{"formula": "C11b WSi2(110)/O/C11b WSi2(110) junction with 7.1 O atoms/nm²", "case": "stacking from bottom to top, close-packed rows parallel", "xc": "DFT-r2SCAN", "remark": "an idealized interface; a lower structure may exist", "Bader charge of interlayer O, averaged over atoms [e]": -1.64, "minimum O-Si distance [Å]": 1.63, "minimum O-W distance [Å]": 2.01}
{"formula": "bcc-W(110)/O/fcc-Cu(111) heterostructure with oxygen at an areal density of 7 atoms/nm²", "case": "bottom-to-top order, 14:18 surface-cell match, maximum strain 1.3%, 6° twist between close-packed rows of successive crystals", "xc": "DFT-r2SCAN", "remark": "an idealized interface", "Bader charge of interlayer O, averaged over atoms [e]": -1.18, "minimum O-Cu distance [Å]": 1.93, "minimum O-W distance [Å]": 1.99}
{"formula": "bcc W(110)/O/bcc W(110) junction with 7 O atoms per nm²", "case": "stacking from bottom to top, close-packed rows parallel", "xc": "DFT-r2SCAN", "remark": "an idealized interface", "Bader charge of interlayer O, averaged over atoms [e]": -1.20, "minimum O-W distance [Å]": 2.01}
{"formula": "O at 3.5 atoms per nm² sandwiched between hcp Ru(10-10) leads", "case": "stacking from bottom to top, close-packed rows parallel", "xc": "DFT-r2SCAN", "remark": "an idealized interface", "Bader charge of interlayer O, averaged over atoms [e]": -0.87, "minimum O-Ru distance [Å]": 1.93}
{"formula": "the C40 TaSi2(0001) / 3.4 O atoms per nm² / C40 TaSi2(0001) junction", "case": "listed from the bottom up, close-packed rows parallel", "xc": "DFT-r2SCAN", "remark": "an idealized interface", "Bader charge of interlayer O, averaged over atoms [e]": -1.67, "minimum O-Si distance [Å]": 1.72, "minimum O-Ta distance [Å]": 2.08}
{"formula": "the bcc W(110) / about 7 Å of melt-quenched WO2 / bcc W(110) junction", "case": "the lowest in energy of 3 small samples, listed from the bottom up, close-packed rows parallel", "xc": "DFT-r2SCAN", "remark": "a learned potential made the glass; the film has reacted with the leads", "Bader charge of interlayer O, averaged over atoms [e]": -1.15, "Bader charge of interlayer W, averaged over atoms [e]": 1.77}
{"formula": "Rh2Si-terminated MnP-type RhSi(101) / 7.7 O atoms per nm² / Rh2Si-terminated MnP-type RhSi(101) junction", "case": "bottom-up stacking order, aligned close-packed rows, the two electrodes twinned with respect to each other", "xc": "DFT-r2SCAN", "remark": "an idealized interface; a lower structure may exist", "Bader charge of interlayer O, averaged over atoms [e]": -1.67, "minimum O-Si distance [Å]": 1.59, "minimum O-Rh distance [Å]": 2.22}
{"formula": "15.8 O atoms per nm² between two MnP-type NiSi(010) crystals", "case": "stacking from bottom to top, close-packed rows parallel", "xc": "DFT-r2SCAN", "remark": "an idealized interface; a lower structure may exist", "Bader charge of interlayer O, averaged over atoms [e]": -1.69, "minimum O-Si distance [Å]": 1.59, "minimum O-Ni distance [Å]": 2.97}
{"formula": "C11b MoSi2(110)/O/C11b MoSi2(110) junction with 15.5 O atoms/nm²", "case": "stacking from bottom to top, close-packed rows parallel", "xc": "DFT-r2SCAN", "remark": "an idealized interface; a lower structure may exist", "Bader charge of interlayer O, averaged over atoms [e]": -1.63, "minimum O-Si distance [Å]": 1.61, "minimum O-Mo distance [Å]": 1.98}
{"formula": "NbSi2/O/NbSi2 stack ((0001)-oriented C40 leads, 3.3 O atoms/nm²)", "case": "stacking from bottom to top, close-packed rows parallel", "xc": "DFT-r2SCAN", "remark": "an idealized interface; a lower structure may exist", "Bader charge of interlayer O, averaged over atoms [e]": -1.67, "minimum O-Si distance [Å]": 1.69, "minimum O-Nb distance [Å]": 2.09}
{"formula": "bcc Mo(110) / 3.5 O atoms per nm² / bcc W(110) junction", "case": "bottom → top, ε_max = 0.3%, close-packed rows ∥", "xc": "DFT-r2SCAN", "remark": "an idealized interface", "Bader charge of interlayer O, averaged over atoms [e]": -1.20, "minimum O-Mo distance [Å]": 2.04, "minimum O-W distance [Å]": 2.16}
{"formula": "the Mo-terminated A15 Mo3Si(001) / 7 O atoms per nm² / Mo2Si-terminated A15 Mo3Si(001) junction", "case": "listed from the bottom up, close-packed rows parallel", "xc": "DFT-r2SCAN", "remark": "an idealized interface", "Bader charge of interlayer O, averaged over atoms [e]": -1.32, "minimum O-Si distance [Å]": 1.73, "minimum O-Mo distance [Å]": 2.01}